r²SCAN predicts that Zr36WAl17C18 [P-6m2] (remark: the magnetic order is undecided) has a net spin moment of 0.01 μB per atom.